First-principles data

[MACE-MPA-0 (machine-learned potential)] YAgO3 (space group P63cm): volume = 14.2 Å³ per atom
[r²SCAN+rVV10] silicon(IV) bromide (space group P21/c), -0.75% uniaxial strain along [001]: hole mass (harmonic mean over directions) = 2.604 m_e
[GGA-PBEsol] Cu1 Mg4 S5 (space group I4/mmm): energy of formation = -1.17 eV per atom
[GGA-PBEsol] Se4 Ti1 Zr1 (space group P-4m2), at 3 GPa: change in volume = -3.201 %
[GGA-PBE] In3P2As (space group Imm2): calculated band gap = 0.43 eV
[LDA] Cr1 N2 Pb2 (space group I4/mmm): net moment = 0.00 μB per atom
[GGA-PBEsol] Ca1 Mg1 O3 Zn1 (space group P3m1): static permittivity = 8.2
[GGA-PBEsol] Ag1 Bi2 Cu1 Ni4 (space group Pm), on the lattice of Ni4AgCuSn2: density of states within about 0.2 eV of the Fermi level = 0.663 states/eV per atom
[GGA-PBEsol] Ga2AlAs3 (space group Imm2), +1.6% uniaxial strain along [010], other dimensions held: mean distance to the nearest neighbour = 2.470 Å, shortest distance from As to its first shell of neighbours = 2.465 Å, longest distance from As to its first shell of neighbours = 2.486 Å
[r²SCAN] SrPbTi2O6 (space group Pmm2), +1.5% shear strain between [001] and [100]: energy relative to the unstrained cell = 0.637 meV/atom, shear stress = 1.107 GPa
[LDA] Hf1 O6 Sr2 Ti1 (space group Amm2) (remark: doubtful: it includes the strain energy of another functional's geometry): energy of formation = -3.59 eV per atom
[GGA-PBE] FePt (space group Pm-3m), on the lattice of FeNi (remark: doubtful): spin polarisation near the Fermi level = -47.50 %